Calculations on Hg₂Na₂TeSe in C2/m, no. 12 with HSE (remark: doubtful: it includes the strain energy of another functional's geometry) yield an energy of mixing ΔE_mix (reference states: NaHgSe and NaHgTe, both in space group C2/m) of 3.276 meV per atom.